{"formula": "cubic FeZrF6", "case": "O_F, 4.17% O", "xc": "r2SCAN", "density of states within about 0.4 eV of the Fermi level [states/eV per atom]": 0.171, "spin polarisation near the Fermi level [%]": -100, "net spin moment of the cell [μB]": 17, "largest spin moment on one atom [μB]": 3.812}
{"formula": "U-Co-Al compound U2Co2Al", "sg": "P4/mbm", "case": "Mn_Co, 1 in 12", "xc": "GAM", "density of states within about 0.4 eV of the Fermi level [states/eV per atom]": 2.396}